Computed values

| compound | symmetry | case | functional | remark | E_f [eV] |
|---|---|---|---|---|---|
| Ti6N5 | C2/m | neutral N self-interstitial (N(i)), N-rich limit, 33-atom supercell | DFT-PBEsol | - | -2.53 |
| Co3Ti7 | P63mc | neutral antisite Ti on the Co sublattice (Ti(Co)), Ti-rich limit, 40-atom supercell | DFT-PBEsol | - | 0.95 |
| La2Ag3Zn4In | P-4m2 | neutral La-on-Zn antisite (site 1 of 3), 30-atom cell, from the pure elements | r2SCAN+D4+SOC | doubtful: it includes the strain energy of another functional's geometry | 0.85 |
| ordered Ge0.5Si0.5O2 | P-421m | neutral antisite Si on the Ge sublattice (Si(Ge)), vs. pure elements, 24 atoms/cell | MACE-MPA-0 (machine-learned potential) | - | -2.83 |
| ordered In0.75Al0.25N | Pmm2 | neutral Li interstitial (Li(i)), vs. pure elements, 32 atoms/cell | DFT (LDA) | doubtful: it includes the strain energy of another functional's geometry | -0.47 |
| HfN (hafnium nitride) | P63/mmc | neutral C interstitial (C(i)), N-rich limit, 36-atom supercell | PET-MAD-S 1.6 (machine-learned potential) | - | 4.91 |
| AlGaPSb | P3m1 | neutral antisite Ga on the P sublattice (Ga(P)) (site 1 of 3), vs. pure elements, 48 atoms/cell | DFT-HSE06 | doubtful: it includes the strain energy of another functional's geometry | 2.41 |
| AlIrRuMo5 | Pmm2 | neutral antisite Ir on the Ru sublattice (Ir(Ru)), vs. pure elements, 32 atoms/cell | r2SCAN+SOC | doubtful: it includes the strain energy of another functional's geometry | -0.12 |
| AlGaS3 | R32 | neutral Al vacancy defect (Vac(Al)), vs. pure elements, 70 atoms/cell | DFT-PBEsol | doubtful | 6.08 |
| B3N2As | I-4m2 | neutral N self-interstitial (N(i)), vs. pure elements, 30 atoms/cell | DFT-PBEsol | - | 0.95 |
| CuRhZrSi2 | I-4m2 | neutral antisite Zr on the Cu sublattice (Zr(Cu)), vs. pure elements, 25 atoms/cell | DFT-PBEsol | - | 0.50 |
| W3TaS5Se3 | P1 | neutral S vacancy defect (Vac(S)) (site 2 of 5), vs. pure elements, 24 atoms/cell | r2SCAN+D3(BJ) | - | 3.33 |
| TaZrSi | P4/nmm | neutral Ta vacancy defect (Vac(Ta)), vs. pure elements, 24 atoms/cell | DFT-r2SCAN | - | 2.33 |
| Al2Cu3Y | P6/mmm | neutral Al vacancy defect (Vac(Al)), vs. pure elements, 54 atoms/cell | r2SCAN+SOC | doubtful: it includes the strain energy of another functional's geometry | 1.87 |
| Au6La5Ca | C2/m | neutral Ca self-interstitial (Ca(i)), vs. pure elements, 24 atoms/cell | DFT (LDA) | doubtful: it includes the strain energy of another functional's geometry | 0.60 |
| Zn7Ta | Fm-3m | neutral O interstitial (O(i)), Ta-rich limit, 32-atom supercell | OFR2 | doubtful: it includes the strain energy of another functional's geometry | -0.12 |
| Zn5Cd5S8Se2 | Cm | neutral Se vacancy defect (Vac(Se)) (site 2 of 2), vs. pure elements, 40 atoms/cell | r2SCAN+D3(BJ) | doubtful: it includes the strain energy of another functional's geometry | 3.35 |
| Si6CGe5 | P1 | neutral Si vacancy defect (Vac(Si)) (site 2 of 3), vs. pure elements, 36 atoms/cell | PET-MAD-S 1.6 (machine-learned potential) | - | 2.35 |
| scheelite-type yttrium orthovanadate | I41/a | neutral antisite vanadium on the Y sublattice, vs. pure elements, 24 atoms/cell | DFT-PBEsol | - | 5.94 |
| GaTi5Si2 | I4/mcm | neutral Ga vacancy defect (Vac(Ga)), vs. pure elements, 32 atoms/cell | DFT-PBEsol | - | 3.77 |
| NiFe5Hf6 | Immm | neutral Fe vacancy defect (Vac(Fe)) (site 2 of 3), vs. pure elements, 24 atoms/cell | mBEEF | doubtful: it includes the strain energy of another functional's geometry | 1.25 |
| ordered Hg0.5Zn0.5Te | P1 | neutral Te vacancy defect (Vac(Te)) (site 6 of 6), vs. pure elements, 24 atoms/cell | PBEsol+D3(BJ) | doubtful: it includes the strain energy of another functional's geometry | 2.55 |
| SnClBr | Pnma | neutral H interstitial (H(i)), vs. pure elements, 24 atoms/cell | DFT (LDA) | doubtful: it includes the strain energy of another functional's geometry | 1.64 |
| Sn2Ge5Si9 | P1 | neutral Si vacancy (site 2 of 9), 32-atom cell, from the pure elements | SCAN+rVV10 | doubtful: it includes the strain energy of another functional's geometry | 2.06 |
| TaTi5C5 | P-1 | neutral Ti vacancy defect (Vac(Ti)) (site 2 of 3), vs. pure elements, 33 atoms/cell | DFT-PBEsol | - | 7.18 |
| Ti4TaAl5 | P2/m | neutral Ta-on-Ti antisite (next to 8 Al and 4 Ti), 30-atom cell, from the pure elements | DFT-r2SCAN | - | 0.29 |
| ordered PbS0.25Se0.75 | Pmm2 | neutral Se self-interstitial (Se(i)), vs. pure elements, 32 atoms/cell | rVV10 | - | 1.67 |
| BaPd2Ga | Pmmn | neutral Ba vacancy, 32-atom cell, from the pure elements | PET-OMat-S (machine-learned potential) | - | 2.66 |
| CuRh2Ge | Fm-3m | neutral N interstitial (N(i)), vs. pure elements, 32 atoms/cell | MACE-MPA-0 (machine-learned potential) | - | 2.87 |
| HfSSe | P3m1 | neutral S self-interstitial (S(i)), vs. pure elements, 45 atoms/cell | rev-vdW-DF2 | - | 1.00 |
| MgAgP | F-43m | neutral Mg vacancy, 24-atom cell, from the pure elements | DFT-HSE06 | doubtful: it includes the strain energy of another functional's geometry | 2.68 |
| La2Pd5Ge2 | P4/mmm | neutral Pd-on-La antisite (12-fold site), 36-atom cell, from the pure elements | DFT-r2SCAN | - | 2.76 |